Computed values

r²SCAN+SOC predicts that the point defect Sn_Mg in Mg3La4 [Cmmm] (1/12 substitution) (remark: doubtful: it includes the strain energy of another functional's geometry) has a ΔE_sub of -1.81 eV.
HSE predicts that Ga substituting for Al (site 2 of 2) in TaCo4Al3 [I4/mmm] (1 in 12) (remark: doubtful: it includes the strain energy of another functional's geometry) has a ΔE_sub of 0.59 eV.
PET-MAD-S 1.6 (machine-learned potential) gives the point defect Si_Sb in RbGaSbH [P3m1] (1/9 substitution) a ΔE_sub of 1.63 eV.
r²SCAN+SOC predicts that the point defect Cs_Fr in FrNa2Cu3P2 [R-3m] (1/4 substitution) (remark: doubtful: it includes the strain energy of another functional's geometry) has a ΔE_sub of -0.15 eV.
MACE-MPA-0 (machine-learned potential) predicts that Ag substituting for Ti in TiMo4 [R-3m] (1 in 7) has a ΔE_sub of 2.25 eV.
PBEsol+D3 predicts that Ga substituting for Ge (site 2 of 2) in BeZnGe2N4 [I-4] (1 in 10) (remark: doubtful: it includes the strain energy of another functional's geometry) has a ΔE_sub of 1.33 eV.
r²SCAN predicts that the point defect Al_Zn (site 2 of 4) in HgZn2SSe2 [Pm] (1/8 substitution) has a ΔE_sub of 0.47 eV.
mBEEF predicts that Cd substituting for Fe in MnFe2ZnN [P4/mmm] (1 in 12) (remark: doubtful: it includes the strain energy of another functional's geometry) has a ΔE_sub of 2.18 eV.
vdW-DF2 gives Ir substituting for Ru in NaCa3RuO6 [R-3c] (1 in 4) (remark: not the ground state; doubtful: it includes the strain energy of another functional's geometry) a ΔE_sub of 1.56 eV.
SG4 predicts that the point defect Ge_Si in SnSiO4 [Cmmm] (1/4 substitution) has a ΔE_sub of 2.59 eV.
GAM gives the point defect Mg_Cu (site 2 of 2) in Ni2Ag2Cu2Al9 [P3m1] (1/6 substitution) (remark: doubtful: it includes the strain energy of another functional's geometry) a ΔE_sub of 1.38 eV.
r²SCAN gives the point defect Cd_Mg in Sr2MgAg [Fm-3m] (1/8 substitution) a ΔE_sub of -0.77 eV.
r²SCAN+rVV10 gives the point defect Co_Zn in zinc tungstate (ZnWO4) [P2/c] (1/8 substitution) a ΔE_sub of 0.95 eV.
GGA-PBEsol predicts that the point defect Fe_Ni in Rh7Ni2 [P-31m] (1/6 substitution) has a ΔE_sub of -0.41 eV.
PET-OMAD-S (machine-learned potential) predicts that Se substituting for Cl in Sr3SiCl2 [C2/m] (1 in 10) has a ΔE_sub of 0.06 eV.
GGA-PBEsol predicts that the point defect Fe_Pd in Pt5Pd [P4/mmm] (1/4 substitution) (remark: doubtful) has a ΔE_sub of -0.54 eV.
LDA gives the point defect Se_Sb (site 2 of 2) in In3AlAs2Sb2 [P3m1] (1/8 substitution) (remark: doubtful: it includes the strain energy of another functional's geometry) a ΔE_sub of -0.43 eV.
r²SCAN gives the point defect Ge_In in In2Al3P5 [C2] (1/6 substitution) a ΔE_sub of 1.70 eV.
r²SCAN+D3(BJ)-ATM gives O substituting for Cl (site 2 of 2) in Rb4AuICl2 [P2/m] (1 in 8) (remark: doubtful: it includes the strain energy of another functional's geometry) a ΔE_sub of 3.21 eV.
r²SCAN+rVV10 gives the point defect Ta_Ti in MgTiIrGa [F-43m] (1/16 substitution) a ΔE_sub of 1.75 eV.
mBEEF predicts that In substituting for Ag (6-fold site) in Ca3Ag8 [Im-3m] (1 in 32) has a ΔE_sub of -0.26 eV.
r²SCAN gives the point defect Sn_Ga in BaMgGa [P4/nmm] (1/8 substitution) a ΔE_sub of -0.86 eV.
mBEEF predicts that Sb substituting for Sn in Mo6SnSe8 [R-3] (1 in 4) (remark: doubtful: it includes the strain energy of another functional's geometry) has a ΔE_sub of 0.81 eV.
HSE gives the point defect Ga_Ge in hexagonal MnCoGe (1/12 substitution) (remark: doubtful: it includes the strain energy of another functional's geometry) a ΔE_sub of 0.06 eV.
r²SCAN predicts that the point defect Y_Pt in platinum (Pt) [I4/mmm] (1/36 substitution) has a ΔE_sub of -3.77 eV.
r²SCAN gives the point defect Al_Cd in Ag2CdSnSe4 [Pm] (1/4 substitution) a ΔE_sub of -1.21 eV.
vdW-DF3-opt2 gives bismuth on the iridium site in A15 IrNb$_3$ (1 in every 8 substituted) a ΔE_sub of 2.44 eV.
r²SCAN predicts that the point defect Ga_Sn in strontium orthostannate (Sr2SnO4) [Cmce] (1/4 substitution) has a ΔE_sub of 1.62 eV.
N12 predicts that the point defect Ni_C (2-fold site) in α-magnesium sesquicarbide (1/24 substitution) has a ΔE_sub of 3.93 eV.
LDA predicts that the point defect Ag_Au (next to 1 Au, 4 Bi, 4 Cu and 1 Sn) in Au2Cu2SnBi [I4mm] (1/10 substitution) (remark: doubtful: it includes the strain energy of another functional's geometry) has a ΔE_sub of 0.33 eV.
HSE predicts that the point defect Au_Hg (site 1 of 2) in Hg2GeSiAs4 [I-4] (1/8 substitution) (remark: doubtful: it includes the strain energy of another functional's geometry) has a ΔE_sub of 0.60 eV.
MACE-MPA-0 (machine-learned potential) gives Ge substituting for O (4-fold site) in Sr3SiO5 [P4/ncc] (1 in 20) a ΔE_sub of 8.20 eV.